* a-InGaZnO₄ (cooling rate 3 K/ps), O atom (bonded to 3 In; 3.10 Å from the defect) at an O vacancy holding one H (charge -1; as H on metal; the missing O was bonded to 1 In and 2 Ga; nearest metals Ga at 1.6 Å, In at 1.6 Å, Ga at 2.2 Å, In at 3.1 Å and Ga at 3.6 Å): HSE06 on r²SCAN geometries (remark: such values missed their lab check; a learned potential made the glass; metals trap two of the electrons, and in HSE06 such forms are almost never as stable as charge +1) quadrupole coupling C_Q of ¹⁷O 5.12 MHz
* Ru(0001) with a quarter monolayer of atomic oxygen adsorbed at hcp hollows in a (2×2) arrangement, Hf atom (in C6H18HfN3; bonded to 3 N, and to O and 2 Ru of the surface) of the adsorbed product of the step Hf(NMe2)4 → Hf(NMe2)3* + NMe2*, θ = 0.99 nm⁻²: RPBE ΔSCF on r²SCAN+rVV10 geometries (remark: its lab check passed, but had no case like this; its calibration, in a metal, may not carry over; the product may have lower forms; less sure for a transition metal in a compound) core-level Hf 4f7/2 binding energy (from the Fermi level, calibrated to one measured line) 15.00 eV
* OH-terminated amorphous Al₂O₃ (7.2 OH nm⁻²), reaction OH* + EtOH → OEt* + H2O (EtOH = ethanol), in-plane cell area 1.11 nm²: r²SCAN+rVV10 (remark: one patch of a glass that a learned potential made; the slab has a lower form) length of the new Al-O bond in the product 1.72 Å
* the gas-phase dissociative ionization e⁻ + SiFI2 → SiFI + I⁺ + 2 e⁻: B2GP-PLYP-D3(BJ)//ωB97X-D3(BJ) (remark: not checked against measurements) thermochemical threshold energy at 0 K 11.73 eV
* Cl-covered Si(001)-2×1, strained by +3.0% in its plane, reaction SiH4(g) + Cl* → H* + SiH3Cl(g) (exchange with a surface group; the two bonds swap partners) at a surface Si atom, in-plane supercell area 2.51 nm²: rev-vdW-DF2//r²SCAN+rVV10 (remark: not checked against measurements) adsorption energy before reaction (negative if bound) -0.12 eV, reaction energy (from the separated reactants to the separated products) 0.04 eV, reaction energy (from the separated reactants to the adsorbed products, before desorption) -0.05 eV, desorption energy of the gaseous product 0.08 eV
* bare TiN(100) surface relative to an amorphous Si₃N₄ surface with NH₂ and NH densities of 4.3 and 4.3 nm⁻², initial uptake of RuO4 after the inhibitor thiophene (100 Pa; a full layer wherever it stays), precursor gas at 10 Pa: transition-state theory on optB88-vdW//r²SCAN+rVV10 (no better than guessing on published processes) (remark: r2SCAN+rVV10 missed its lab check on sticking probabilities; first steps on ideal surfaces, not a film's selectivity; one patch of a glass that a learned potential made; the limits are for a further step that takes 1 s or no time; the slab has a lower form; this approach missed its lab check on selectivity) lower limit of log10 of the uptake rate on TiN(100) over that on Si3N4 (350 °C) 6.7, upper limit of log10 of the uptake rate on TiN(100) over that on Si3N4 (350 °C) 8.4
* gas-phase reaction MoOF4 + SiH(OSiH3)3 → MoO(Si(OSiH3)3)F3 + HF, second reactant: a molecular model of a hydride; surface modeled: silica: r²SCAN-D4//ωB97X-D3(BJ) (remark: not checked against measurements) reaction enthalpy at 298 K 111.7 kJ/mol
* Y atom dissolved interstitially in amorphous TiN, relaxation started from the biggest holes in the network, averaged over sites: r2SCAN (remark: a learned potential made the glass) Bader charge of Y (at rest) 1.76 e, Bader volume of Y (at rest) 13.8 Å³, magnetic moment of Y (at rest) 0.0 μB, distance from Y to its nearest atom (at rest) 2.18 Å
* amorphous ternary oxide containing indium and zinc in a mole ratio of 1 to 5, O atom (neighbours Zn at 1.90 Å (which has 3 O), Zn at 2.04 Å (4 O), Zn at 2.07 Å (4 O), In at 2.25 Å (5 O); 2.16 Å from the defect) at an O vacancy (charge +1; the missing O was bonded to 4 Zn; nearest metals Zn at 1.9 Å, Zn at 1.9 Å, Zn at 2.0 Å, Zn at 2.1 Å and Zn at 3.5 Å): HSE06 on r²SCAN geometries (remark: a learned potential made the glass; it may ionize in a larger cell; this form is never the stable one in HSE06) net s spin on the atom (in its PAW sphere) 0.006 electrons, net p spin on the atom (in its PAW sphere) 0.035 electrons
* adsorbate-free β-Si₃N₄(0001), surface Si atom (bonded to 3 N, and to Cl of the adsorbate; 0.3 Å below the adsorbate-free surface's top heavy atom; one of 3 alike) beside intact adsorbed HfCl4, θ = 0.67 nm⁻²: PBEsol ΔSCF on r²SCAN+rVV10 geometries (remark: its lab check passed, but had no case like this; the surface is metastable, as it has a lower form; partly dissociated, with a bond stretched by over 18%) core-level Si 2p3/2 binding energy (from the vacuum level of the adsorbate-free surface, calibrated to one measured line) 107.46 eV, core-level Si 2p3/2 binding-energy shift (relative to the substrate's own line) 0.74 eV
* gaseous SiEt2Cl⁻, singlet, anion of: chlorodiethylsilicon: ωB97X-D3(BJ) Hirshfeld charge on the Si atom -0.09 e, Hirshfeld charge on each ethyl ligand -0.29 e, Hirshfeld charge on the Cl atom -0.33 e
* alpha-quartz SiO2 [P3221], Al on Si's site next to interstitial Cu, charge +1, spin 1/2, about C1 symmetry, nucleus: Cu with 3 O at 1.86 to 1.99 Å, part of the defect and with the most spin: HSE06 (remark: not checked against measurements) quadrupole coupling eQVzz/h of ⁶³Cu 76.4 MHz, field-gradient asymmetry η 0.63